Computed values

A sheet of Sn5Ge3O8 in Pmm2 (1 layer) was studied in HSE06, where its calculated smallest direct gap equals 1.981 eV.
Within HSE06, KLiPdCl6 in P312 is found to have a calculated smallest direct gap of 2.916 eV.
Within SOGGA, the (010) surface of CdZn3S2Se2 in Cm (9.9 Å film) is found to have a calculated smallest direct gap of 1.768 eV.
InGaAl3P5 in Imm2 was studied in PBEsol, where its calculated smallest direct gap equals 1.439 eV.
Within HISS, a two-dimensional crystal of Sn2SSe3 in Cm (2-layer slab) is found to have a calculated smallest direct gap of 1.859 eV.
the magnesium selenite (100) surface in Pnma (d_slab = 8.8 Å) was studied in HSE06, where its calculated smallest direct gap equals 4.831 eV.
niobium(IV) oxide in P21/c was studied in r²SCAN+rVV10, where its calculated smallest direct gap equals 0.808 eV.
the Cs5HBr4 (001) surface in I4/mmm (d_slab = 17.6 Å) was studied in HISS+SOC, where its calculated smallest direct gap equals 4.252 eV.
Within HSE06, the KLi2LuSb2 (11-20) surface in P-3m1 (d_slab = 4.6 Å) is found to have a calculated smallest direct gap of 1.516 eV.
the Ag2PbBr4 (110) surface in C2/m (d_slab = 4.2 Å) was studied in HSE06, where its calculated smallest direct gap equals 2.585 eV.
Ga3Al2P3Sb2 in Imm2 was studied in HISS, where its calculated smallest direct gap equals 1.197 eV and its hole effective mass m_h* harmonically averaged over directions equals 0.264 m_0.
Al3PAs2 in Imm2 was studied in TPSS, where its calculated smallest direct gap equals 1.650 eV.
Sn2Ge3Te5 in Cm was studied in HISS, where its calculated smallest direct gap equals 0.592 eV.
Within HSE06, Ba2AgSbO6 in I4/m is found to have a calculated smallest direct gap of 2.245 eV.
the CsGeSbBr6 (11-20) surface in P312 (d_slab = 3.6 Å) was studied in HSE06, where its calculated smallest direct gap equals 2.981 eV.
the MgBeSe2 (11-20) surface in P3m1 (d_slab = 9.7 Å) was studied in PBE0@PBE, where its calculated smallest direct gap equals 4.626 eV.